DFT results

| Formula | Space group | Theory | Incompressibility [GPa] |
|---|---|---|---|
| Sn2GeBr6 | P-31m | vdW-DF2 | 16 |
| Pt5NiGeSi2 | I-4m2 | PET-OMat-S (machine-learned potential) | 177 |
| Sr3IrC3P2N | Pm | DFT (r2SCAN) | 34 |
| TaNi5 | P2/m | EAM (force field) | 204 |
| Ca3PdAl3Ge2 | P-62m | PET-OMAD-S (machine-learned potential) | 70 |
| Ba2AgO3 | Immm | hybrid DFT (HSE06) | 84 |
| ZrNi5Al4 | P4/mmm | DFT (PBEsol) | 167 |
| LuCl2Br | C2/m | rev-vdW-DF2 | 15 |
| Mg2SeI2 | P-3m1 | SevenNet-l3i5+D3(BJ) (machine-learned potential) | 21 |
| CdHgZn2S4 | I-4 | DFT (r2SCAN) | 69 |
| Nb6CoRh | Pm-3 | MACE-MPA-0 (machine-learned potential) | 198 |
| ZrNbTaAu2 | Cmcm | DFT (PBEsol) | 178 |
| Hf2PdGe2 | P4/mbm | DFT (PBEsol) | 158 |
| TiZn6 | R-3m | SevenNet-0 (machine-learned potential) | 67 |
| FeMn2CoNi8 | P-31m | MACE-MPA-0 (machine-learned potential) | 164 |
| Fe3Co3Ni | I4mm | DFT (PBEsol) | 209 |